DFT results

Crystal & Symmetry & Case & Theory & Magnetic moment per atom [μB per atom] \\
\hline
tetragonal Ga$_2$Ni$_2$Ir$_2$FeHf & P$\bar{4}$m2, No. 115 & - & PBEsol & 0.30 \\
trigonal BaCo$_2$F$_6$ (barium cobalt fluoride) & P$\bar{3}$1m, No. 162 & (11$\bar{2}$0) surface plane, slab thickness = 5.3 Å & HISS & 0.67 \\